TaWMo5 in I4mm, neutral Mo vacancy (site 4 of 5), 35-atom cell, from the pure elements
functional: SG4
remark: doubtful: it includes the strain energy of another functional's geometry
defect formation energy: 4.13 eV

Sr4HfCoO8 in Cmmm, No. 65, neutral Sr-site vacancy (site 2 of 2), 28-atom cell, from the pure elements
functional: r2SCAN
remark: doubtful
defect formation energy: 8.46 eV